{"formula": "TiO2", "sg": "I4/m", "case": "on the lattice of GeO2", "xc": "r²SCAN", "average nearest-neighbour interatomic distance [Å]": 1.834, "average nearest-neighbor distance at the 6-coordinate Ti site [Å]": 1.929}
{"formula": "PbB2SnO6", "sg": "No. 148", "case": "uniaxial strain ∥ [0001]: +3%", "xc": "LDA", "ε∞ (isotropic average)": 3.975, "polarization-averaged long-wavelength refractive index": 1.994, "signed birefringence (nε − nω)": -0.079}